{"compound": "GeO₂ on (001) germanium", "system": "Ge atom (bonded to 3 O at 1.86 to 1.92 Å; 0.0 Å from the defect's centre; 3.4 Å into the amorphous GeO2 from the interface) at a Ge dangling bond (backed by three O) (charge -1; 3.4 Å into the amorphous GeO2 from the interface) in a stack", "method": "PBEsol ΔSCF on HSE06 geometries", "remark": "atoms' shifts narrowly missed their lab check; one small model of the interface; includes this model's interface dipole", "Ge 2p binding energy shift with respect to the average in the interior of defect-free germanium [eV]": -0.44, "Ge 2p ΔBE (initial-state part, ref. mean BE inside the Ge without the defect) [eV]": -2.11, "final-state relaxation part of the Ge 2p chemical shift vs. the average line inside defect-free germanium [eV]": 1.67}
{"compound": "pseudomorphic Si0.5Ge0.5 on Si(001)", "system": "Ge atom (bonded to 3 Si at 2.40 to 2.47 Å; 2.1 Å from the defect's centre; 2.0 Å into the Si0.5Ge0.5 from the interface) at a Si vacancy (charge -1; spin moment 1 μB; 0.7 Å into the Si0.5Ge0.5 from the interface) in a stack", "method": "r2SCAN ΔSCF on HSE06 geometries", "remark": "atoms' shifts narrowly missed their lab check; one small model of the interface; the mean of any spin-split line; includes a move of the unpaired electrons, which photoemission may not show", "Ge 2p XPS chemical shift relative to the average binding energy inside defect-free Si₀.₅Ge₀.₅ [eV]": -0.84}